Simulation summary

compound	space group	method	result
Sr2Cu4Ga3Ge	P-4m2	r2SCAN	3d-projected electron count per Cu site in the occupied bands 9.7; DOS-weighted average of E − E_F over occupied Cu 3d states -3.28 eV; 4s-projected electron count per Ga site in the occupied bands 1.5; DOS-weighted average of E − E_F over occupied Ga 4s states -6.22 eV; 4p-projected electron count per Ga site in the occupied bands 2.7; DOS-weighted average of E − E_F over occupied Ga 4p states -2.40 eV
orthorhombic Sc4CSe2	Cmmm	r2SCAN	3d-projected electron count per Sc site in the occupied bands 1.9; DOS-weighted average of E − E_F over occupied Sc 3d states -2.51 eV; 2p-projected electron count per C site in the occupied bands 3.5; DOS-weighted average of E − E_F over occupied C 2p states -2.72 eV; 4p-projected electron count per Se site in the occupied bands 4.7; DOS-weighted average of E − E_F over occupied Se 4p states -5.03 eV